Simulation summary

Q: What does PBE give for InVSe$_4$ (space group Cmmm, No. 65) (at 5 GPa)?
A: The net moment is 0.10 μB/atom.

Q: What does LDA give for Ti$_3$VO$_8$ (space group P$\bar{4}$m2, No. 115) (+3% uniaxial strain parallel to [001])?
A: The net moment is 0.08 μB/atom.

Q: What does PBE give for BaSrRu$_2$O$_6$ (space group Amm2, No. 38) (+1.5% equibiaxial strain in (100), other strain components zero)?
A: The net moment is 0.15 μB/atom.

Q: What does PBE+U give for CoZnO$_2$ (space group Cm, No. 8)?
A: The net moment is 0.00 μB/atom.

Task: estimate the LDA result for Co4Al3Si (space group R3) (+1.6% biaxial strain in the (0001) plane).
Answer: net moment 0.23 μB/atom

Q: What does LDA give for VPtTe$_4$ (space group P2/m, No. 10)?
A: The net moment is 0.25 μB/atom.

Task: estimate the HSEsol result for cubic LaCoO3 (space group Pm-3m) (remark: doubtful).
Answer: net moment 0.00 μB/atom
When LaCoO3 (phase not stated) is measured, the saturation moment per atom is 0.14 μB (film, 10 K, epitaxially strained on LSAT(111)).

Q: What does optB86b-vdW give for Fe$_3$Co$_2$Ni (space group P$\bar{3}$m1, No. 164)?
A: The net moment is 2.00 μB/atom.